V_Ga–Mg_Ga in gallium phosphide (charge -2, atom: P with 2 Ga at 2.40 to 2.41 Å, 1 P at 2.42 Å and 1 Mg at 2.69 Å, 1.8 Å from the defect) was studied in DFT-r2SCAN, where its ground-state partial charge on phosphorus from Bader analysis equals -0.69 e and its Δq_Bader(P) relative to the pristine bulk equals 0.11 e.

Within DFT-r2SCAN, H_i–Mg_In in indium phosphide (charge 0, atom: P with 1 H at 1.41 Å and 3 In at 2.58 Å, 1.4 Å from the defect) is found to have a ground-state partial charge on phosphorus from Bader analysis of -0.08 e and a Δq_Bader(P) relative to the pristine bulk of 0.74 e.

P on Si's site next to a vacancy of O in HfSiO4 [I41/amd] (charge +1, atom: P with 3 O at 1.60 to 1.61 Å, part of the defect) was studied in DFT-r2SCAN, where its ground-state partial charge on phosphorus from Bader analysis equals 2.29 e.